First-principles data

C11H18N6 [P-1] by r²SCAN+rVV10 => dNN(C–H) 1.09 Å, dNN(C–N) 1.29 Å
Mg6ZnMnO8 [P4/mmm] by r²SCAN+U => dNN(Zn–O) 2.07 Å, dNN(Mg–O) 2.10 Å, dNN(Mn–O) 2.13 Å
calcium rhodium oxide CaRh3O4 [Pm-3n] by r²SCAN => dNN(Rh–O) 2.01 Å, dNN(Ca–O) 2.46 Å
CsNbSBr4 [C2] by r²SCAN+rVV10 => dNN(Nb–S) 2.15 Å, dNN(Nb–Br) 2.52 Å, dNN(Cs–Br) 3.71 Å
Ba2HCl2F [P4/nmm] by r²SCAN => dNN(Ba–F) 2.65 Å, dNN(Ba–H) 2.66 Å, dNN(Ba–Cl) 3.21 Å
Y-Ag-Ga compound YAgGa6 [P4/mmm] by r²SCAN => first-neighbor distance r(Ga–Ga) 2.38 Å, dNN(Ag–Ga) 2.62 Å, dNN(Y–Ga) 3.31 Å
sodium copper platinum oxide Na2CuPt2O6 [C2/m] by r²SCAN+U => dNN(Cu–O) 1.96 Å, dNN(Pt–O) 2.01 Å, dNN(Na–O) 2.36 Å
Ca3TeSe2 [P-3m1] by r²SCAN+rVV10 => dNN(Ca–Se) 2.98 Å, dNN(Ca–Te) 3.12 Å
Ba-Au-Ga compound Ba2Au3Ga5 [Ibam] by r²SCAN => dNN(Au–Ga) 2.65 Å, first-neighbor distance r(Ga–Ga) 2.65 Å, dNN(Ba–Ga) 3.47 Å
EuCuSn2 [Cmcm] by r²SCAN => dNN(Cu–Sn) 2.53 Å, dNN(Eu–Sn) 3.42 Å
rubidium gold hydride Rb5AuH4 [C2/m] by r²SCAN+rVV10 => dNN(Rb–H) 2.90 Å, dNN(Rb–Au) 3.28 Å
Hf6MoAl [I4/mmm] by r²SCAN => dNN(Hf–Al) 2.88 Å, dNN(Hf–Mo) 2.88 Å, first-neighbor distance r(Hf–Hf) 3.13 Å
Bi2PoO4Se [P4/mmm] by r²SCAN => dNN(Bi–O) 2.32 Å, dNN(Po–O) 2.36 Å, dNN(Bi–Se) 3.29 Å
rubidium sodium tungsten oxide RbNa3WO5 [C2/m] by r²SCAN => dNN(W–O) 1.81 Å, dNN(Na–O) 2.26 Å, dNN(Rb–O) 2.95 Å
Mo9O26 [P2/c] by r²SCAN+U => dNN(Mo–O) 1.70 Å
NaGdAs2O7 [C2] by r²SCAN => dNN(As–O) 1.66 Å, dNN(Gd–O) 2.25 Å, dNN(Na–O) 2.37 Å
Ba-Au-Bi compound BaAuBi [P-6m2] by r²SCAN+rVV10 => dNN(Au–Bi) 2.81 Å, dNN(Ba–Au) 3.68 Å
Ca3AsBr2Cl [P4/mmm] by r²SCAN+rVV10 => dNN(Ca–As) 2.90 Å, dNN(Ca–Br) 2.90 Å, dNN(Ca–Cl) 2.90 Å
Ti-Rh-Zn compound TiRhZn2 [F-43m] by r²SCAN => dNN(Rh–Zn) 2.64 Å, dNN(Ti–Rh) 2.64 Å, first-neighbor distance r(Zn–Zn) 2.64 Å
Ba-Cd-Ga compound Ba2CdGa7 [P-4m2] by r²SCAN => first-neighbor distance r(Ga–Ga) 2.61 Å, dNN(Cd–Ga) 2.73 Å, dNN(Ba–Ga) 3.49 Å
ordered HfGa0.5Al0.5 [P2_1/m] by r²SCAN => dNN(Ga–Al) 2.58 Å, dNN(Hf–Ga) 2.82 Å
Mg-Zr-Ir compound MgZr5Ir6 [Immm] by r²SCAN => dNN(Zr–Ir) 2.77 Å, dNN(Mg–Ir) 2.80 Å
Cs2Sb4O7 [P-1] by r²SCAN => dNN(Sb–O) 1.95 Å, dNN(Cs–O) 2.93 Å
erbium cobalt germanide ErCoGe2 [Cmcm] by r²SCAN => dNN(Co–Ge) 2.23 Å, dNN(Er–Ge) 3.06 Å
LaPdAuAl2 [P4/nmm] by r²SCAN => dNN(Pd–Al) 2.52 Å, dNN(Au–Al) 2.58 Å, dNN(La–Au) 3.36 Å
Rb2NaCaF6 [Fm-3m] by r²SCAN => dNN(Ca–F) 2.21 Å, dNN(Na–F) 2.22 Å, dNN(Rb–F) 3.13 Å
strontium nickel arsenide Sr3NiAs2 [Pnma] by r²SCAN+rVV10 => dNN(Ni–As) 2.54 Å, dNN(Sr–Ni) 3.00 Å, dNN(Sr–As) 3.07 Å
La2CuNiO6 [P-1] by r²SCAN+U => dNN(Ni–O) 1.90 Å, dNN(Cu–O) 1.94 Å, dNN(La–O) 2.42 Å
Ca-Y-Cu compound CaYCu [I4mm] by r²SCAN => dNN(Y–Cu) 2.90 Å, dNN(Ca–Cu) 3.15 Å
Na2SrI2Br2 [C2/m] by r²SCAN+rVV10 => dNN(Na–Br) 2.94 Å, dNN(Na–I) 3.06 Å, dNN(Sr–Br) 3.10 Å
lithium manganese hydride LiMnH3 [Pmmn] by r²SCAN => dNN(Mn–H) 1.73 Å, dNN(Li–H) 1.83 Å
scandium rhodium boride Sc2RhB6 [Pbam] by r²SCAN => first-neighbor distance r(B–B) 1.72 Å, dNN(Rh–B) 2.27 Å, dNN(Sc–B) 2.48 Å